Computed values

LDA predicts that TiGeSi (space group Fdd2) (under an applied pressure of 3 GPa) has an electronic density of states near the Fermi level (within about 0.2 eV) of 0.366 states/eV per atom.

PBE predicts that GaAl3P2Sb2 (space group P-4m2) (+3% biaxial strain in the (001) plane) has an εzz (z normal to the (001) plane) of -3.093 %.

PBE+U predicts that KBaNiO3 (space group Cmce) has a length of lattice vector a of 5.783 angstrom, a lattice parameter b of 11.55 angstrom and a cell length c of 12.76 angstrom.

r2SCAN predicts that In6N5P (space group P3m1) (biaxially strained by +0.8% in the (0001) plane) has an atomic volume of 17.2 A^3/atom.

MACE-MPA-0 (machine-learned potential) gives HfAl (space group P-6m2) an atomic volume of 19.4 A^3/atom.

HSE06 gives In4YAs3N8 (space group P3m1) a calculated bandgap energy of 0.00 eV.

PBE gives ferroelectric lithium tantalate (biaxially strained by +2.4% in the (0001) plane) a calculated minimum direct energy gap of 3.647 eV. Experiment gives unstrained LiTaO3 (R3c) a smallest direct gap of 4.9 eV (298 K).

vdW-DF-C09 gives ordered K0.5Li0.5NbO3 (space group R3) (remark: doubtful: it includes the strain energy of another functional's geometry) a formation energy of -2.73 eV per atom.